RhCl(CO) adsorbed on Cl-precovered Rh(111) with 3.0 Cl atoms per nm² (1.01 nm² cell) was studied in RPBE//rev-vdW-DF2 (remark: the same calculation in rev-vdW-DF2 missed its lab check on clean surfaces), where its ΔE$_{form}$, energy zero set by solid Rh and CH$_{4}$, H$_{2}$O, HCl and H$_{2}$ gases equals 1.27 eV and its adsorption energy relative to that on the clean surface (positive = destabilized) equals 0.15 eV.
magnesium and titanium co-doped zinc blende AlN, 4.17 at.% Mg and 4.17 at.% Ti on the cation sublattice (stress-free, one quasi-random Al44Mg2Ti2N48 cell) was studied in r2SCAN+rVV10 (remark: not checked against measurements), where its energy above the wurtzite phase equals 62.0 meV per formula unit.
Within optB88-vdW//rev-vdW-DF2, the decomposition of surface-bound CH$_{2}$CHC(C)O to surface-bound CHCHC(C)O and hydrogen adatom on Mo(321) (remark: not checked against measurements) is found to have a ΔE$_{r}$ (each adsorbed species calculated separately) of -0.47 eV.
Within r2SCAN+rVV10, the band of the symmetric B-H stretch of BH2 bonded to two Ge (one mode per cell) at the reacting site after the step BH3(g) + H* → BH2* + H2(g) (at a surface Ge atom next to Ge) on Si(001)-2x1 with a chemisorbed H layer (2.4 nm² cell) (remark: not checked against measurements; this method's intensities are noisy on Si and Ge, and weak ones by twofold or more; the product may have lower forms) is found to have an IR intensity per cell from the dynamic dipole normal to the surface of 22 km/mol.
H$_{3}$PO$_{4}$-mediated Si–N bond hydrolysis in Si(CH$_{3}$)(NH$_{2}$)$_{2}$–NHSiH$_{3}$ (SiCN cluster model) in water (3 further explicit waters, etchant at 1 mol/L, associative path) was studied in ωB97M-V/SMD//B3LYP-D4 (remark: this method missed its lab check; the change with temperature is unreliable; probably overstates the barrier, as another protonated group would leave first; ωB97M-V's Si-N barriers are far below those from measured etch rates), where its free energy of activation ΔG$_{act}$ (80 °C, max. rise from reactants or any prior minimum) equals 46.0 kJ mol⁻¹, its log10 of the pseudo-first-order Eyring rate constant per bond in s⁻¹ at 80 °C and 1 mol/L etchant equals 6.1, its free energy of activation ΔG$_{act}$ (160 °C, max. rise from reactants or any prior minimum) equals 47.8 kJ mol⁻¹ and its log10 of the pseudo-first-order Eyring rate constant per bond in s⁻¹ at 160 °C and 1 mol/L etchant equals 7.2.
the Al/Rh-terminated (110) face of RhAl with one indium atom substituted at a top-layer aluminum site was studied in rev-vdW-DF2, where its height of the indium atom over the uppermost atoms of the pristine surface equals 0.52 angstrom, its deviation of the indium atom from the regular lattice position equals 0.52 angstrom, its minimum In–Rh interatomic distance equals 2.73 angstrom, its minimum In–Al interatomic distance equals 3.04 angstrom, its In Bader charge equals 0.42 e and its largest shift in a host atom's position equals 0.06 angstrom.
The reaction HF(g) → HF(surface, split or whole) on fluorinated m-ZrO$_{2}$(001), with 7.5 bridging F per nm², after adsorbing 7.5 HF per nm² (1.07 nm² cell) was studied in RPBE//r2SCAN+rVV10 (remark: not checked against measurements; a rebuilt layer, which a real surface needn't reach), where its mean energy of reaction for building up this coverage from zero equals -0.71 eV and its interval-averaged reaction energy (coverage from 5.6/nm² to the current coverage) equals -0.63 eV.
Al in place of one Ru atom 3.9 Å below the stepped Ru(10-15) surface was studied in r2SCAN+rVV10 on rescaled rev-vdW-DF2 geometries (remark: the same calculation in rev-vdW-DF2 missed its lab check on pure metals), where its E$_{sub}$ (Al replacing Ru, solid Al and Ru as references) equals -0.81 eV.
The N$_{\mathrm{Si}}$ defect in beta-silicon nitride [P6$_{3}$/m] (net spin 1 μB at charge +2 and 0 μB at charge +1) was studied in HSE06, where its charge-state transition level (+/2+) referenced to the VBM equals 0.39 eV and its charge-state transition level (+/2+) under the CBM equals 5.38 eV.
Within optB88-vdW//rev-vdW-DF2, the reaction HCHO* → HCO* + H* on Si-terminated IrSi(011) (axes b < a < c) (remark: the same calculation in rev-vdW-DF2 missed its lab check) is found to have an energy barrier for the surface reaction from the adsorbed initial state of 0.72 eV and a transition-state energy relative to the gas-phase reactant of -1.07 eV.
initially bare Pt(111), after adsorbing 15.0 O per nm² (0.80 nm² cell) was studied in r2SCAN+rVV10 (remark: a rebuilt layer, which a real surface needn't reach; r2SCAN+rVV10's magnetism here may be an artefact), where its mean net Bader charge before modification, lifted surface Pt atoms bonded to 4 added O atoms equals -0.05 e, its mean net Bader charge after modification, lifted surface Pt atoms bonded to 4 added O atoms equals 1.09 e, its mean length before the modification step of the back bonds to platinum that remain intact, at a lifted surface platinum atom bonded to 4 of the added oxygen atoms equals 2.776 angstrom and its bond length d$_{avg}$ after modification (unbroken backbonds to Pt neighbors, lifted surface Pt coordinated to 4 added O) equals 3.030 angstrom.
Within rev-vdW-DF2, a single substitutional S impurity in the surface plane of Cu(100) (S relaxes off the site) (remark: this method missed its lab check on pure metals) is found to have an incorporation energy of S in place of Cu (vs. gaseous H$_{2}$S less H$_{2}$ for S, crystalline Cu for the removed atom) of -1.10 eV and an E$_{segr}$ from a like site at 5.4 Å depth to this site (negative if exothermic) of -1.58 eV.
An O atom (bonded to 3 In at 2.06 to 2.23 Å) in amorphous InGaZnO$_{4}$ with a low mass density of 5.53 g cm⁻³ (defect-free, quenched sample 7) was studied in HSE06 on r2SCAN geometries (remark: such values missed their lab check; a learned potential made the glass), where its ¹⁷O NMR quadrupolar coupling parameter C_Q equals 4.77 MHz.
a polar tetragonal (P4mm) BaTiO$_{3}$(001) slab between the (001) faces of two short-circuited chromium electrodes (17 cation planes thick, ending in TiO2, bcc Cr strained to fit the film, abrupt single-domain model, at the interface that the polarization points away from) was studied in r2SCAN+rVV10 (remark: not checked against measurements), where its distance along the interface normal from the film's last cations to the 1st electrode layer equals 1.95 angstrom, its electrode rumpling (first atomic layer) equals 0.00 angstrom, its Bader charge per unit area of the electrode half nearer the interface equals 3.14 e/nm², its mean Bader charge on the outermost oxygen atoms of the film equals -1.26 e and its max. height of film O above the film's terminating cation layer equals 0.08 angstrom.
Within HSE06, B on C's site next to Si on C's site in C [Fd-3m] (in its lowest form at each charge) is found to have a CTL (+1/0) referenced to the valence band edge, cell volume changed hydrostatically by -1.5% of 0.327 eV, a CTL (+1/0) referenced to the valence band edge, cell volume changed hydrostatically by +1.5% of 0.296 eV, a charge transition level ε(+1/0) relative to the VBM at -2% biaxial strain in the (001) plane, most favorable defect orientation of 0.248 eV, a charge transition level ε(+1/0) relative to the VBM at +2% biaxial strain in the (001) plane, most favorable defect orientation of 0.059 eV, a thermodynamic transition level (+1/0) relative to the valence band maximum, uniaxial stress along [110] giving -1% strain, energetically preferred orientation of 0.303 eV and a thermodynamic transition level (+1/0) relative to the valence band maximum, uniaxial stress along [110] giving +1% strain, energetically preferred orientation of 0.261 eV.
Within r2SCAN, substitutional Si on Ni sites at the NiAl(110)/O-terminated α-quartz SiO$_{2}$(0001) coincidence interface (one solute atom per 1.74 nm², matched at 15:8 surface cells, rotated by 30°, SiO2 strained by 2.9% and 0.8%) (remark: not checked against measurements; an idealized interface, with no sites tried inside the SiO2; the partner has distorted; the conductor would break within itself first; the fracture surfaces are metastable; the bare oxygen-rich face may have a lower form) is found to have a free surface segregation energy, bulk NiAl substitutional site → NiAl fracture surface (negative when surface-bound) of -3.46 eV.
An O atom (bonded to 2 In and 2 Zn; 3.08 Å from the defect) at an O vacancy holding one H (charge -1; as H on metal; the missing O was bonded to 3 In and 1 Zn; nearest metals In at 1.9 Å, In at 2.2 Å, In at 2.2 Å, In at 2.4 Å and Zn at 2.9 Å) in In-Ga-Zn oxide (amorphous, 4:2:3 metal atomic ratio) was studied in HSE06 on r2SCAN geometries (remark: such values missed their lab check; a learned potential made the glass; it may ionize in a larger cell; metals trap two of the electrons, and in HSE06 such forms are almost never as stable as charge +1), where its ¹⁷O NMR quadrupolar coupling parameter C_Q equals 3.13 MHz.
Within LAK + Landauer transport, the asymmetric 73° grain boundary (4 -1 -3)/(-2 1 15) in D023 Al3Zr (remark: the same calculation in r2SCAN missed its lab check on pure metals' clean boundaries) is found to have a specific resistance of 2.89 fΩ m², an average electron reflection coefficient, incident from the (4 $\bar{1}$ $\bar{3}$) grain of 57.8 %, an average electron reflection coefficient, incident from the ($\bar{2}$ 1 15) grain of 47.1 % and an area-normalized Landauer conductance of 0.1817 ×10¹⁵ S/m².
the decomposition of surface-bound SiH$_{2}$Cl$_{2}$ to surface-bound SiH$_{2}$Cl and chlorine adatom on W(110) was studied in optB88-vdW//rev-vdW-DF2 (remark: the same calculation in rev-vdW-DF2 missed its lab check; it probably has a faster way to split), where its energy barrier for the surface reaction from the adsorbed initial state equals 0.04 eV and its transition-state energy relative to the gas-phase reactant equals -2.53 eV.
monoclinic (P21/c) ZrO2 with Ti on 6.25% of the cation sites (stress-free, one quasi-random Zr30Ti2O64 cell) was studied in PBEsol (remark: not checked against measurements), where its computed band gap (counting any defect levels) equals 3.0 eV.
Within HSE06+rVV10 on r2SCAN+rVV10 geometries, one Re atom on free-standing monolayer 1H-MoS2 with one Mo vacancy (remark: the same calculation in r2SCAN+rVV10 missed its lab check) is found to have an energy of the lowest-energy site referenced to the adatom on the pristine sheet of -12.65 eV.
Within LDA, Ruddlesden-Popper Sr4Hf3O10 (stress-free, space group P21/c, the ideal Ruddlesden-Popper cell's axes a ≤ b) (remark: not checked against measurements; the Ruddlesden-Popper cell can't hold tilts that may lower it) is found to have an average cation–anion–cation bond angle between linked octahedra of 156.8 degrees and a largest absolute difference between a cell angle and 90° of 0.3 degrees.
Within transition-state theory on ωB97M(2)//PBE0-D3(BJ), the gas-phase reaction TiCp(OMe)3 + HF → TiCpF(OMe)2 + MeOH (remark: not checked against measurements; the reactants first form a complex; the barrier from the reactants' complex may be much higher) is found to have a base-10 logarithm of the per-molecule reaction rate in s⁻¹ at 200 °C and p(co-reactant) = 100 Pa of 3.2, a base-10 logarithm of the per-molecule reaction rate in s⁻¹ at 300 °C and p(co-reactant) = 100 Pa of 2.9 and a base-10 logarithm of the per-molecule reaction rate in s⁻¹ at 400 °C and p(co-reactant) = 100 Pa of 2.8.
Within a collision-limit estimate on CCSD(T)//PBE0-D3(BJ) with Lindemann falloff, the gas-phase reaction Al(N(CH3)2)2Cl → Al(N(CH3)2)(CH3N)Cl + CH3 (remark: not checked against measurements) is found to have a lg(k$_{upper}$ / s⁻¹) at 300 °C, 100 Pa of N$_{2}$ of -13.3.
SiHOH adsorbed on Si-terminated t-MoSi$_{2}$(112) was studied in rev-vdW-DF2, where its net Bader charge of the adsorbate equals 0.17 e, its adsorbate-induced work function change, one adsorbate per 1.24 nm² equals 0.25 eV and its highest harmonic wavenumber of the adsorbate equals 3590 cm⁻¹.
the F-loss channel forming WF$_{2}$(NH$_{2}$)⁻ in DEA to gaseous WF$_{3}$(NH$_{2}$) was studied in B2GP-PLYP-D3(BJ)//ωB97X-D3(BJ) (remark: not checked against measurements; spin-contaminated), where its thermochemical threshold E$_{th}$(0 K) equals 4.48 eV.
CH$_{2}$CHCH* ⟶ CH$_{2}$CHC* + H* at the Si-terminated (011) facet of PtSi (lattice constants b < a < c) was studied in rev-vdW-DF2 (remark: not checked against measurements), where its ΔE$_{r}$ (each adsorbed species calculated separately) equals 1.07 eV.
An O atom (of a hydroxyl; neighbours Zn at 1.92 Å (which has 5 O), In at 2.26 Å (5 O); H at 0.974 Å; 0.97 Å from the defect) at interstitial H (charge -1; as a hydroxyl; nearest metals Zn at 2.5 Å, In at 2.8 Å, In at 2.8 Å, Ga at 3.0 Å and Ga at 3.1 Å) in In-Ga-Zn oxide (amorphous, 4:1:1 metal atomic ratio) was studied in r2SCAN (remark: not checked against measurements; a learned potential made the glass; it may ionize in a larger cell; metals trap two of the electrons, and in HSE06 such forms are almost never as stable as charge +1; without the cell's charged background, about 0.2 eV higher per unit of positive charge; with the core hole its sign may differ), where its ΔE$_{B}$(O 1s, initial state) with respect to the pristine-film O average equals -0.11 eV and its initial-state oxygen 1s core-electron binding energy minus that of the same atom without the defect equals -0.03 eV.
Within HSE06, the Co$_{\mathrm{i}}$ defect in baddeleyite-type hafnium dioxide (charge +1, spin 1, about Ci symmetry, nucleus: Hf with 7 O at 2.04 to 2.24 Å, 3.79 Å from the atom with the most spin, mean of 2 alike) (remark: hardly checked against measurements for such a metal; the isotropic part lacks core polarization) is found to have a principal component of A(¹⁷⁷Hf) with the smallest absolute value of 0.27 MHz, a hafnium-177 hyperfine interaction tensor eigenvalue with the middle absolute value of 0.39 MHz and a hafnium-177 hyperfine interaction tensor eigenvalue farthest from zero of 0.77 MHz.
The reaction Hf* + F* + Sn(acac)2(g) → Hf(acac)* + SnF(acac)(g) at a top Hf atom (originally bonded to 6 F) on amorphous HfF4 (1.39 nm² cell) was studied in HSE06-D3(BJ)//r2SCAN+rVV10 (remark: not checked against measurements; one site of one small amorphous model), where its ligand uptake energy (negative = exothermic) equals -1.22 eV.
Within r2SCAN+rVV10, the reaction SiH3CH3(g) → SiH2CH3* + H* (dissociative adsorption; SiH2CH3 goes to the P atom and H to the Si atom) at the two atoms of one dimer (bare Si and bare P) on unpassivated, adsorbate-free Si(001) surface, 2×1 (2.36 nm² cell) (remark: not checked against measurements) is found to have an energy of adsorption before reaction, with negative values for bound states of -0.29 eV and a product energy referenced to the separated reactants of -1.67 eV.
Within scalar-relativistic r2SCAN, a free pair of neutral nitrogen and gold atoms (lowest electronic state found) is found to have an energy gap between the two lowest electronic configurations found at 0.35 Å of 0.87 eV, an energy gap between the two lowest electronic configurations found at 0.4 Å of 0.15 eV, an energy gap between the two lowest electronic configurations found at 0.45 Å of 0.88 eV, an energy gap between the two lowest electronic configurations found at 0.5 Å of 0.54 eV, an energy gap between the two lowest electronic configurations found at 0.9 Å of 0.93 eV and an energy gap between the two lowest electronic configurations found at 1 Å of 0.92 eV.